First-principles data

1. H-terminated Ge(100)-(2×1) (one H per dimer atom), surface Ge atom (bonded to H and 2 Ge, and to O of the adsorbate; level with the adsorbate-free surface's top heavy atom) beside reacted MoO2Cl2 (inserted into a surface Ge-Ge bond), at a coverage of 0.78/nm²: r2SCAN+rVV10 (remark: other products may be lower) bond length Ge-H 1.54 Å, shortest bond length Ge-Ge 2.43 Å, longest bond length Ge-Ge 2.44 Å, bond length Ge-O (to the adsorbate) 1.84 Å